Simulation summary

With DFT (r2SCAN), we obtain for In8PAs7 in R3m a volume of 28 Å³/atom. Calculations on RuW in P-1, no. 2 with HSE12s yield a computed band gap of 0.0 eV. When RuW (phase not stated) is measured, the band gap is 0 eV (a metal, no gap). Calculations on TaNbWRu3 in Pm with DFT (PBEsol) yield a bulk modulus of 281 GPa. With DFT (PBEsol), we obtain for AlVPd2 in P4/mmm a bulk modulus of 194 GPa. With DFT (PBEsol), we obtain for K2SeSO5 in P1, no. 1 a formation energy of -1.5 eV/atom. Calculations on Pt2TiSe6 in P-3m1, no. 164 (under an applied pressure of 6 GPa) with PBEsol+DMFT yield a largest lasting moment of a d shell in the paramagnet of 0.160 μB, a largest instantaneous moment of a d shell of 1.489 μB and a mass enhancement of the quasiparticles of 1.137. Calculations on La2PtCu in Amm2 (-3.6% biaxial strain in the (100) plane) with MACE-MPA-0 (machine-learned potential) yield a lowest optical phonon at the zone centre (negative if imaginary) of 62.98 cm⁻¹. With vdW-DF3-opt2, we obtain for AlKRbF5 in Pmmm, no. 47 (applied [010]–[100] shear of +1.5%) an energy relative to the unstrained cell of 0.182 meV/atom and a shear stress of 0.229 GPa.